gaseous P(SMe)3, name: tris(methanethiolato)phosphine / binary-encounter-Bethe (BEB) theory on G0W0 levels//ωB97X-D3(BJ) (remark: not checked against measurements) / electron-impact ionization rate constant (Maxwellian EEDF, T_e = 2 eV): 1.3e-15 m³/s / electron-impact ionization rate constant (Maxwellian EEDF, T_e = 3 eV): 8.5e-15 m³/s / electron-impact ionization rate constant (Maxwellian EEDF, T_e = 5 eV): 4.7e-14 m³/s / electron-impact ionization rate constant (Maxwellian EEDF, T_e = 10 eV): 2.1e-13 m³/s
gaseous SiOCl, name: chlorooxosilicon / binary-encounter-Bethe (BEB) theory on G0W0 levels//ωB97X-D3(BJ) (remark: not checked against measurements) / electron-impact ionization rate constant (Maxwellian EEDF, T_e = 2 eV): 1.3e-16 m³/s / electron-impact ionization rate constant (Maxwellian EEDF, T_e = 3 eV): 1.3e-15 m³/s / electron-impact ionization rate constant (Maxwellian EEDF, T_e = 5 eV): 9.4e-15 m³/s / electron-impact ionization rate constant (Maxwellian EEDF, T_e = 10 eV): 5.2e-14 m³/s